- MnFe7 (I4/mmm, no. 139): r2SCAN (remark: doubtful) min. optical phonon freq. at Γ (imag. as negative) 149.7 cm-1
- PtNi2Te3SeS2 (P1): MACE-MPA-0 (machine-learned potential) (remark: doubtful: it includes the strain energy of another functional's geometry) formation enthalpy -0.24 eV per atom
- MgZr2Al (P4/mmm, no. 123), neutral aluminum vacancy, 36-atom cell: r2SCAN N(E) within ~0.4 eV of EF 0.821 states/eV per atom
- ScBiFe2O6 (R3, no. 146): r2SCAN a 5.398 Å, cell parameter along the c axis 14.02 Å